DFT results

We ran PBEsol on orthorhombic PtNiCuRu (space group Imm2) and found that its mean distance from Ru to its 12 nearest neighbours is 2.607 Å.

When CoNiRu2Cu3 (space group Imm2) is calculated with r²SCAN, the mean distance from Ru to its 12 nearest neighbours is 2.576 Å.

When orthorhombic Rh3CoRu3Ti (space group Pmm2) is calculated with PBEsol, the mean distance from Ru to its 12 nearest neighbours is 2.661 Å.